Within RPBE ΔSCF on r2SCAN+rVV10 geometries, a Cl atom (bonded to Si; one of 4 alike) of intact adsorbed Si2Cl6 on clean Ru(0001) (0.99 nm⁻² coverage) (remark: not checked against measurements; at best metastable, as a reacted form is lower; a charge-transfer final state, so the main line may lie higher) is found to have a core-level Cl 2p3/2 binding-energy shift (relative to Cl bonded to Si in gaseous Si2Cl6, after adding the adsorbate-free surface's work function) of -1.13 eV. A Cl atom (in ClSi; bonded to Si) of reacted SiCl2 (split into ClSi (on Al and Ru) and Cl (on Al and Ru)) on bare, unpassivated (110) RuAl (1.00 nm⁻² coverage) was studied in RPBE ΔSCF on r2SCAN+rVV10 geometries (remark: not checked against measurements; other products may be lower), where its core-level Cl 2p3/2 binding-energy shift (relative to Cl bonded to Si in gaseous SiCl2, after adding the adsorbate-free surface's work function) equals -2.48 eV. Within r2SCAN ΔSCF on r2SCAN+rVV10 geometries, a Cl atom (bonded to Si, and to Si of the surface) of intact adsorbed SiMe3Cl on clean β-Si3N4(0001) surface (0.67 nm⁻² coverage) (remark: not checked against measurements; the surface is metastable, as it has a lower form; at best metastable, as a reacted form is lower) is found to have a core-level Cl 2p3/2 binding-energy shift (relative to Cl bonded to Si in gaseous SiMe3Cl) of 1.09 eV, an initial-state part of the Cl 2p3/2 shift (relative to Cl bonded to Si in gaseous SiMe3Cl) of 2.68 eV and a final-state (screening) part of the Cl 2p3/2 shift (relative to Cl bonded to Si in gaseous SiMe3Cl) of -1.59 eV. Within HSE06 ΔSCF on r2SCAN+rVV10 geometries, a Cl atom (in ClH2Si; bonded to Si) of reacted SiH2Cl2 (split into ClH2Si (on As) and Cl (on Ga)) on bare, unpassivated (110) GaAs (0.74 nm⁻² coverage) (remark: not checked against measurements; other products may be lower) is found to have a core-level Cl 2p3/2 binding-energy shift (relative to Cl bonded to Si in gaseous SiH2Cl2) of -1.62 eV. Within HSE06 ΔSCF on r2SCAN+rVV10 geometries, a Cl atom (bonded to Si; accepting 2 H bonds from O; one of 2 alike) of intact adsorbed SiH2Cl2 on hydroxylated α-Al2O3 (0001) facet with bridge-bonded OH at a surface concentration of 15.3/nm² (0.73 nm⁻² coverage) (remark: not checked against measurements; a bond of the surface opens) is found to have a core-level Cl 2p3/2 binding-energy shift (relative to Cl bonded to Si in gaseous SiH2Cl2) of -3.68 eV. Within PBEsol ΔSCF on r2SCAN+rVV10 geometries, a Cl atom (bonded to Si, and to Ti of the surface; one of 2 alike) of intact adsorbed SiHCl3 on bare C54-TiSi2(001) (coverage 0.64 per nm²) (remark: not checked against measurements; the thin slab distorts; the surface is metastable, as it has a lower form; at best metastable, as a reacted form is lower) is found to have a core-level Cl 2p3/2 binding-energy shift (relative to Cl bonded to Si in gaseous SiHCl3, after adding the adsorbate-free surface's work function) of -1.80 eV. Within r2SCAN ΔSCF on r2SCAN+rVV10 geometries, a Cl atom (bonded to Ti, and to Ir of the surface; one of 3 alike) of intact adsorbed TiCl4 on clean Ir(111) (0.98 nm⁻² coverage) (remark: not checked against measurements) is found to have a core-level Cl 2p3/2 binding-energy shift (relative to Cl bonded to Ti in gaseous TiCl4, after adding the adsorbate-free surface's work function) of -2.31 eV, an initial-state part of the Cl 2p3/2 shift (relative to Cl bonded to Ti in gaseous TiCl4, after adding the adsorbate-free surface's work function) of 0.26 eV and a final-state (screening) part of the Cl 2p3/2 shift (relative to Cl bonded to Ti in gaseous TiCl4, after adding the adsorbate-free surface's work function) of -2.57 eV. Within PBEsol ΔSCF on r2SCAN+rVV10 geometries, a Cl atom (bonded to 3 Cu of the surface) of the adsorbed product of the step MoCl5 → MoCl4* + Cl* on clean Cu(111) (1.14 nm⁻² coverage) (remark: not checked against measurements; the product may have lower forms) is found to have a core-level Cl 2p3/2 binding-energy shift (relative to Cl bonded to H in gaseous HCl, after adding the adsorbate-free surface's work function) of -4.09 eV. A Cl atom (in Cl2Hf; bonded to Hf; one of 2 alike) of the adsorbed product of the step O-H* + O-HfCl3* → (O)2HfCl2* + HCl (earlier: HfCl4 binds at O-H and loses Cl as HCl) on amorphous InGaZnO4 surface at a coverage of 6.9 OH per nm² (0.86 nm⁻² coverage) was studied in PBEsol ΔSCF on r2SCAN+rVV10 geometries (remark: not checked against measurements; one small patch, and a learned potential made the glass; the surface is metastable, as it has a lower form; the product may have lower forms), where its core-level Cl 2p3/2 binding-energy shift (relative to Cl bonded to Hf in gaseous HfCl4) equals -2.63 eV. Within PBEsol ΔSCF on r2SCAN+rVV10 geometries, a Cl atom (bonded to Zr; one of 4 alike) of intact adsorbed ZrCl4 on α-cristobalite SiO2(101) with 4.9 F per nm² (coverage 0.61 per nm²) (remark: not checked against measurements) is found to have a core-level Cl 2p3/2 binding-energy shift (relative to Cl bonded to Zr in gaseous ZrCl4) of -0.80 eV. Within RPBE ΔSCF on r2SCAN+rVV10 geometries, a Cl atom (bonded to Si; one of 2 alike) of intact adsorbed SiH2Cl2 on bare NiAl(110) (coverage 1.08 per nm²) (remark: not checked against measurements; partly dissociated, with a bond stretched by over 18%) is found to have a core-level Cl 2p3/2 binding-energy shift (relative to Cl bonded to Si in gaseous SiH2Cl2, after adding the adsorbate-free surface's work function) of -2.57 eV. A Cl atom (bonded to Hf of the surface) of reacted SiMe3Cl (split into C3H9Si (on O) and Cl (on Hf)) on fluorinated m-HfO2(001) with 7.6 bridging F/nm² (0.95 nm⁻² coverage) was studied in HSE06 ΔSCF on r2SCAN+rVV10 geometries (remark: not checked against measurements; one of several forms of this termination; the surface is metastable, as it has a lower form; other products may be lower), where its core-level Cl 2p3/2 binding-energy shift (relative to Cl bonded to Si in gaseous SiMe3Cl) equals -1.66 eV. A Cl atom (bonded to Ti, and to Al of the surface; one of 4 alike) of intact adsorbed TiCl4 on bare AlN(10-10) (coverage 1.08 per nm²) was studied in HSE06 ΔSCF on r2SCAN+rVV10 geometries (remark: not checked against measurements; partly dissociated, with a bond stretched by over 18%), where its core-level Cl 2p3/2 binding-energy shift (relative to Cl bonded to Ti in gaseous TiCl4) equals -2.01 eV. A Cl atom (in CH3AlCl; bonded to Al) of reacted AlMe2Cl (split into CH3AlCl2 (with Cl from the slab, with no bond to the surface) and CH3 (on Si)) on (2×1)-reconstructed Si(100) surface with each dimer atom capped by one Cl (0.85 nm⁻² coverage) was studied in PBEsol ΔSCF on r2SCAN+rVV10 geometries (remark: not checked against measurements; other products may be lower), where its core-level Cl 2p3/2 binding-energy shift (relative to Cl bonded to Al in gaseous AlMe2Cl) equals -0.69 eV. Within PBEsol ΔSCF on r2SCAN+rVV10 geometries, a Cl atom (bonded to 3 Mo of the surface) of reacted HCl (split into Cl (on Mo) and H (on Mo)) on Mo(110) slab with a p(2×1) array of O adatoms in threefold-coordinated hollows (½ monolayer) (0.89 nm⁻² coverage) (remark: not checked against measurements; other products may be lower) is found to have a core-level Cl 2p3/2 binding-energy shift (relative to Cl bonded to H in gaseous HCl, after adding the adsorbate-free surface's work function) of -3.25 eV. A Cl atom (in BCl2; bonded to B) of reacted BCl3 (split into BCl2 (on Ni and Si) and Cl (on Si)) on bare NiSi(010), in the setting Pnma, whose b is the shortest axis (coverage 0.89 per nm²) was studied in PBEsol ΔSCF on r2SCAN+rVV10 geometries (remark: not checked against measurements; the thin slab distorts; the surface is metastable, as it has a lower form; other products may be lower), where its core-level Cl 2p3/2 binding-energy shift (relative to Cl bonded to B in gaseous BCl3, after adding the adsorbate-free surface's work function) equals -3.59 eV.